Simulation summary

[DFT-r2SCAN] ferroelectric orthorhombic hafnium(IV) oxide, (C_O–Mg_Hf) defect complex, ground-state configuration in each charge state (remark: not checked against measurements): relaxation volume (charge state +2, electron reservoir at the VBM) = 4.0 Å3, relaxation volume for q = +2, EF at the CBM = 7.6 Å3, strain derivative of the defect formation energy, dE_f/dε, for biaxial tension in the (001) plane, q = +2, EF at the VBM = -64 meV/%, strain derivative of the defect formation energy under uniaxial tension along [100], charge state +2, Fermi level at the VBM = -24 meV/%
[DFT-r2SCAN] diamond cubic Si (space group Fd-3m), As on Si's site, in its lowest form at each charge: relaxation volume (charge state +1, electron reservoir at the VBM) = 2.5 Å3, relaxation volume for q = +1, EF at the CBM = -0.4 Å3, strain derivative of the defect formation energy, dE_f/dε, for biaxial tension in the (001) plane, q = +1, EF at the VBM = -19 meV/%, strain derivative of the defect formation energy under uniaxial tension along [110], charge state +1, Fermi level at the VBM = -9 meV/%
[DFT-HSE06] 4H-carborundum (space group P6_3mc), (F_i–F_i) defect complex, ground-state configuration in each charge state (remark: the pair may not be bound; not checked against measurements): relaxation volume (charge state -2, electron reservoir at the VBM) = 17.8 Å3, relaxation volume for q = -2, EF at the CBM = 17.0 Å3, strain derivative of the defect formation energy, dE_f/dε, for biaxial tension in the (001) plane, q = -2, EF at the VBM = -375 meV/%, strain derivative of the defect formation energy under uniaxial tension along [100], charge state -2, Fermi level at the VBM = -148 meV/%